First-principles data

Crystal; Space group; Case; Theory; Result
K1 Li1 Pb1 S2; C2/m, monoclinic; -; r2SCAN+rVV10; "main component Vzz of the EFG tensor at K -1.63 ×10²¹ V/m²; quadrupole asymmetry parameter for potassium 0.45; magnitude of CQ(K) 2.38 MHz; position of the highest-frequency peak in the potassium NQR spectrum 1.23 MHz; main component Vzz of the EFG tensor at Li -0.055 ×10²¹ V/m²; quadrupole asymmetry parameter for lithium 0.43"
Mn1 O8 Tc2; C2/m, monoclinic; -; HSE06; calculated smallest direct band-gap energy Eg,dir 2.58 eV
Mg2ZnAl; Cm; -; r2SCAN; "unscreened free-electron (Drude) plasma energy 8.39 eV; smallest principal Drude plasma energy ħω_p 7.58 eV; lowest bulk plasmon energy 12.60 eV; negative of the ratio of the real to the imaginary part of the permittivity at 633 nm 1.9; solar absorptance αs (opaque) 13 %; T_lum (film thickness 10 nm) 15 %"
Np1 Rb2 Sn1 Te4; P2/m, monoclinic; -; r2SCAN+rVV10 shifted to the HSE06 gap; "refractive index in the long-wavelength limit 3.25; clamped-ion dielectric permittivity ε(∞) 10.6; optical constant n at 589 nm 3.31; birefringence in the long-wavelength limit 1.133; birefringence at 589 nm 0.793; photon energy at which the direct absorption coefficient reaches 1 μm⁻¹ 0.56 eV"
Ba5Au6; Cmmm; -; r2SCAN; density of states at the Fermi energy 0.60 per eV per atom
P1 Pt6 Y2; R-3m, rhombohedral; -; r2SCAN; average interband contribution to Im(ε) in the 800–2500 nm range 40
ScPtCu2; I4/mmm; -; r2SCAN; "Drude plasma frequency 5.26 eV; root-mean-square Fermi velocity 6.11 ×10⁵ m/s; ρλ 12.0 ×10⁻¹⁶ Ω m²; lowest plasma frequency ωp 4.77 eV; largest principal value of ωp 5.49 eV; ρλ along the most favorable axis 11.0 ×10⁻¹⁶ Ω m²"
Fe3 V2 Zn1; P4/mmm, tetragonal; -; r2SCAN; "optical reflectivity R at 450 nm 52 %; optical reflectivity R at 550 nm 57 %; optical reflectivity R at 633 nm 59 %; optical reflectivity R at 650 nm 60 %"
Ba2 Bi1 Na2 Sb1; P-6m2, hexagonal; -; r2SCAN shifted to the HSE06 gap + SOC; "index of refraction at 589 nm for light polarized perpendicular to the c-axis 3.51; refractive index along the c axis at 589 nm 3.64"
double perovskite Sr2CrSbO6; I4/m, tetragonal; 121Sb Mössbauer parameters; r2SCAN; "Sb isomer shift δ (vs. InSb) 8.82 mm/s; quadrupolar coupling constant at the Sb nucleus -0.67 mm/s; main component Vzz of the EFG tensor at Sb 1.53 ×10²¹ V/m²; quadrupole asymmetry parameter for antimony 0.00"
Ba2 In1 Mn1 Se5; Cmc2_1, orthorhombic; -; r2SCAN+rVV10; "mean Ba Bader volume 26.5 Å³; mean Mn Bader volume 13.8 Å³; mean In Bader volume 17.8 Å³; mean Se Bader volume 34.1 Å³"
Co1 Ni2 Pd1; P4/mmm, tetragonal; -; r2SCAN; "unscreened free-electron (Drude) plasma energy 6.65 eV; smallest principal Drude plasma energy ħω_p 6.01 eV; negative of the ratio of the real to the imaginary part of the permittivity at 633 nm 1.0; solar absorptance αs (opaque) 25 %; T_lum (film thickness 10 nm) 23 %; spectral width of the indefinite-permittivity range 0.00 eV"
Au1 Mg1 Pt2; P4/mmm, tetragonal; -; r2SCAN; "Drude plasma frequency 5.57 eV; root-mean-square Fermi velocity 5.71 ×10⁵ m/s; ρλ 10.2 ×10⁻¹⁶ Ω m²; lowest plasma frequency ωp 5.33 eV; largest principal value of ωp 5.69 eV; ρλ along the most favorable axis 10.0 ×10⁻¹⁶ Ω m²"
Ag1 Br5 Ce1 Cs1; C2/c, monoclinic; -; r2SCAN+U; "Ag–Br nearest-neighbor distance 2.69 Å; Ce–Br nearest-neighbor distance 2.92 Å; Cs–Br nearest-neighbor distance 3.61 Å"
Ca2 Ni9 Sc1; R-3m, rhombohedral; -; r2SCAN; "Drude plasma frequency 3.17 eV; root-mean-square Fermi velocity 2.88 ×10⁵ m/s; ρλ 15.3 ×10⁻¹⁶ Ω m²; lowest plasma frequency ωp 2.78 eV; largest principal value of ωp 3.36 eV; ρλ along the most favorable axis 14.0 ×10⁻¹⁶ Ω m²"
Tl2UI4F2; C2/m; -; r2SCAN+U; "electron effective mass for density of states calculations 19 m0; effective density of states in the conduction band at 300 K 2e+21 cm⁻³; separation between the lowest conduction band and the next one of the same spin 0.00 eV; energy distance to the bottom of the conduction band of opposite spin 0.53 eV; mh 2.6 m0; m*_DOS,h 1.4 m0"
La2 Pd4 Sc1 Sn3; P-4m2, tetragonal; -; r2SCAN; "main component Vzz of the EFG tensor at La 5.74 ×10²¹ V/m²; quadrupole asymmetry parameter for lanthanum 0.14; magnitude of CQ(La) 28.6 MHz; position of the highest-frequency peak in the lanthanum NQR spectrum 6.11 MHz; main component Vzz of the EFG tensor at Sc 4.14 ×10²¹ V/m²; quadrupole asymmetry parameter for scandium 0.00"
H1 O5 P1 Pt1; P-1, triclinic; -; r2SCAN; ΔE(VB1–VB2) 0.10 eV
Ti3Mn3SiAs2; P-62m; -; r2SCAN; "As 4s orbital occupancy per atom 1.5; EF-referenced center of mass of the occupied As 4s partial DOS -12.70 eV; As 4p orbital occupancy per atom 4.0; EF-referenced center of mass of the occupied As 4p partial DOS -4.83 eV"
Sc3 Se1 Te2; C2/m, monoclinic; -; r2SCAN; "real part ε1 of the complex permittivity for 633 nm light -0.93; imaginary relative permittivity (2nk) at 633 nm 4.9"
La1 Se4 Tl2 Y1; P2/m, monoclinic; -; r2SCAN+rVV10; "effective mass of electrons along the crystallographic a axis 0.52 m0; b-axis electron effective mass 0.94 m0; out-of-plane (⊥ ab) electron effective mass m* 3.9 m0"
As2 Au3 Na2 Rb1; R-3m, rhombohedral; -; r2SCAN + SOC; r²SCAN bandgap including SOC 0.17 eV
Ca1 La1 Ni1 O4; I4mm, tetragonal; -; r2SCAN+U; "elastic constant C11 277 GPa; elastic constant C12 63.0 GPa; elastic constant C13 115 GPa; elastic constant C33 260 GPa; elastic constant C44 82.3 GPa; elastic constant C66 68.1 GPa"
CaGaGe; Pnma; -; r2SCAN; "Ga 4s orbital occupancy per atom 1.3; EF-referenced center of mass of the occupied Ga 4s partial DOS -6.32 eV; Ga 4p orbital occupancy per atom 2.2; EF-referenced center of mass of the occupied Ga 4p partial DOS -3.85 eV; Ge 4s orbital occupancy per atom 1.5; EF-referenced center of mass of the occupied Ge 4s partial DOS -8.63 eV"